Simulation summary

Calculations on LiDySe2 (#166) with DFT-r2SCAN yield a volume per atom of 23.1 Å³/atom.
Calculations on VNi2Pd4Pt3 (P4/mmm) with DFT-r2SCAN yield a volume per atom of 14.1 Å³/atom.
With DFT-r2SCAN, we obtain for UOs2Si2 (#139) a volume per atom of 16.7 Å³/atom.
With DFT-r2SCAN, we obtain for La3Cr2N6 (#139) (no spin) a volume per atom of 13.4 Å³/atom.
With DFT-r2SCAN, we obtain for LiNbB2O6 (P21) a volume per atom of 12.5 Å³/atom.
With r2SCAN+rVV10, we obtain for Ga2SeS2 (Imm2) a volume per atom of 22.4 Å³/atom.
With DFT-r2SCAN, we obtain for ZrCu3As2 (#164) a volume per atom of 15.2 Å³/atom.
With r2SCAN+rVV10, we obtain for K6SbCl3 (#31) a volume per atom of 37.2 Å³/atom.
Calculations on HfPt5 (#189) with DFT-r2SCAN yield a volume per atom of 15.9 Å³/atom.
Calculations on NaLuO2 (#166) with DFT-r2SCAN yield a volume per atom of 13.2 Å³/atom.
Calculations on BaLuSnSe (#63) with DFT-r2SCAN yield a volume per atom of 30.6 Å³/atom.
Calculations on HgTi(AsO4)2 (C2/m) with r2SCAN+rVV10 yield a volume per atom of 13.9 Å³/atom.
Calculations on PdHf2S6 (#164) with DFT-r2SCAN yield a volume per atom of 22.4 Å³/atom.
Calculations on Dy5Pd2Bi (#140) with DFT-r2SCAN yield a volume per atom of 25.8 Å³/atom.
Calculations on Li4TeI2 (P-3m1) with r2SCAN+rVV10 yield a volume per atom of 27.2 Å³/atom.
Calculations on CsScMo2O8 (#164) with DFT-r2SCAN yield a volume per atom of 19.9 Å³/atom.